First-principles data

SOGGA run on HfAlGe in Cmcm, #63, under biaxial strain of -0.75% in the (001) plane finished: atomic volume = 17.1 Å^3/atom
N12 run on Cs2SnI6 in Fm-3m, #225 finished: formation energy = -0.91 eV atom⁻¹